* K2LiGaAs2 (Cmce), (1 1 0)-oriented surface, slab thickness = 14.4 Å: PBEsol+D3(BJ) (remark: doubtful: it includes the strain energy of another functional's geometry) surface energy 0.71 J/m2
* AuCrTe2 (R-3m), (10-10)-oriented surface, slab thickness = 4.6 Å: DFT (PBEsol) surface energy 0.51 J/m2